{"compound": "beta-Si3N4", "system": "Ti interstitial, 0 charge state, spin-1, near-C_i geometry", "method": "HSE06 hybrid DFT", "remark": "this charge is never the stable one", "net spin magnetization summed over all N sites [electrons]": 0.27, "net spin magnetization summed over all Si sites [electrons]": 0.11, "net spin magnetization summed over all Ti sites [electrons]": 1.62}